First-principles data

PBEsol on HSE06 geometries run on rutile tin dioxide [#136], Co substitutional on Sn, charge -1, spin 2, about D2h symmetry finished: summed spin population Σρ(Co) = 2.95 electrons, summed spin population Σρ(O) = 1.01 electrons, summed spin population Σρ(Sn) = 0.03 electrons
DD-PBE0 on HSE06 geometries run on silicon, Zn–Co defect pair (Zn(Si)–Coᵢ), charge 0, spin 1/2, about Cs symmetry (remark: the ground state is unsure; may be spin-contaminated) finished: summed spin population Σρ(Co) = 1.39 electrons, summed spin population Σρ(Si) = -0.38 electrons, summed spin population Σρ(Zn) = -0.01 electrons
PBEsol on HSE06 geometries run on anatase titanium dioxide, Co substitutional on Ti, charge +2, spin 3/2, about C1 symmetry (remark: a lower, rearranged state exists; another electronic state than HSE06's) finished: summed spin population Σρ(Co) = 1.12 electrons, summed spin population Σρ(O) = 1.91 electrons, summed spin population Σρ(Ti) = -0.04 electrons